Simulation summary

Task: estimate the r2SCAN+rVV10 result for La2Te(101) [I4/mmm] (half a layer of La termination above La and Te).
Answer: out-of-plane displacement of outer lanthanum atoms (positive away from the slab centre) -0.13 Å

Q: What does DFT (r2SCAN) give for the (0001) surface of CuTi2S4 [R-3m] (ending in half a plane of Ti over Cu and 4 S)?
A: The out-of-plane displacement of outer titanium atoms (positive away from the slab centre) is -0.53 Å.

Task: estimate the DFT (r2SCAN) result for the (011) surface of CuIrSiS4 [Imma] (ending in half a plane of Ir over Cu).
Answer: out-of-plane displacement of outer iridium atoms (positive away from the slab centre) -0.17 Å

Task: estimate the DFT (r2SCAN) result for SrBi2B4O10(001) [P-1] (O termination above O and BiO).
Answer: out-of-plane displacement of outer oxygen atoms (positive away from the slab centre) -0.41 Å

Task: estimate the DFT (r2SCAN) result for Sr2In2O5(20-1) [C2/m] (half a layer of O termination above Sr).
Answer: out-of-plane displacement of outer oxygen atoms (positive away from the slab centre) -0.16 Å

Task: estimate the DFT (r2SCAN) result for the (110) surface of Sc6In2O [Fm-3m] (ending in half a plane of Sc over Sc2In2O).
Answer: out-of-plane displacement of outer scandium atoms (positive away from the slab centre) -0.07 Å

Task: estimate the DFT (r2SCAN) result for MgSn2F6(011) [P21/c] (Sn termination above F).
Answer: out-of-plane displacement of outer tin atoms (positive away from the slab centre) -0.80 Å

Q: What does DFT (r2SCAN) give for TiPt5Ga(101) [P4/mmm] (half a layer of Pt termination above Pt and Pt)?
A: The out-of-plane displacement of outer platinum atoms (positive away from the slab centre) is -0.20 Å.

Task: estimate the r2SCAN+rVV10 result for Te(11-20) [R-3] (Te termination above Te and Te).
Answer: out-of-plane displacement of outer tellurium atoms (positive away from the slab centre) -0.07 Å

Q: What does r2SCAN+rVV10 give for the (100) surface of SO3 [P21/c] (ending in 2 O over S)?
A: The out-of-plane displacement of outer oxygen atoms (positive away from the slab centre) is 0.03 Å.

Task: estimate the DFT (r2SCAN) result for the (0001) surface of Ca5P3F [P63/mcm] (ending in half a plane of Ca2F over Ca3P3).
Answer: out-of-plane displacement of outer calcium atoms (positive away from the slab centre) 0.01 Å and out-of-plane displacement of outer fluorine atoms (positive away from the slab centre) -0.75 Å

Task: estimate the DFT (r2SCAN) result for MnRhAs(10-10) [P-62m] (Mn termination above As).
Answer: out-of-plane displacement of outer manganese atoms (positive away from the slab centre) -0.21 Å

Q: What does r2SCAN+U give for Na3Mn2SbO6(010) [C2/m] (NaMn termination above 2 O)?
A: The out-of-plane displacement of outer manganese atoms (positive away from the slab centre) is -0.20 Å and the out-of-plane displacement of outer sodium atoms (positive away from the slab centre) is 0.01 Å.

Task: estimate the DFT (r2SCAN) result for CaHgPb(10-10) [P63/mmc] (HgPb termination above 2 Ca).
Answer: out-of-plane displacement of outer mercury atoms (positive away from the slab centre) 0.43 Å and out-of-plane displacement of outer lead atoms (positive away from the slab centre) 0.18 Å

Q: What does DFT (r2SCAN) give for Sc4Ir2Cu(0001) [R-3m] (Sc termination above Ir)?
A: The out-of-plane displacement of outer scandium atoms (positive away from the slab centre) is -0.04 Å.

Task: estimate the DFT (r2SCAN) result for C40 TiSi2(0001) [P6222] (TiSi2 termination above TiSi2).
Answer: out-of-plane displacement of outer titanium atoms (positive away from the slab centre) 0.02 Å and out-of-plane displacement of outer silicon atoms (positive away from the slab centre) -0.05 Å

Q: What does DFT (r2SCAN) give for Ba3LaInO6(11-20) [R-3c] (2 Ba termination above 2 O)?
A: The out-of-plane displacement of outer barium atoms (positive away from the slab centre) is -0.24 Å.

Task: estimate the DFT (r2SCAN) result for AgBi3O6(100) [P2/m] (half a layer of O termination above Bi).
Answer: out-of-plane displacement of outer oxygen atoms (positive away from the slab centre) -0.14 Å

Q: What does DFT (r2SCAN) give for Sr2RhSbO6(10-1) [P21/c] (2 O termination above O)?
A: The out-of-plane displacement of outer oxygen atoms (positive away from the slab centre) is -0.16 Å.

Q: What does DFT (r2SCAN) give for Ho2SbO2(001) [I4/mmm] (half a layer of Sb termination above Ho)?
A: The out-of-plane displacement of outer antimony atoms (positive away from the slab centre) is -0.15 Å.

Q: What does DFT (r2SCAN) give for the (110) surface of Dy2Au2In [P4/mbm] (ending in half a plane of In over Dy)?
A: The out-of-plane displacement of outer indium atoms (positive away from the slab centre) is -0.16 Å.

Task: estimate the DFT (r2SCAN) result for NaInW2O8(010) [P2/c] (4 O termination above NaIn).
Answer: out-of-plane displacement of outer oxygen atoms (positive away from the slab centre) 0.02 Å

Task: estimate the DFT (r2SCAN) result for YMg2Pd(010) [Cmcm] (Y termination above 2 Mg).
Answer: out-of-plane displacement of outer yttrium atoms (positive away from the slab centre) -0.11 Å

Task: estimate the r2SCAN+rVV10 result for NiGa2Se4(0001) [P-3m1] (Se termination above Ga).
Answer: out-of-plane displacement of outer selenium atoms (positive away from the slab centre) 0.00 Å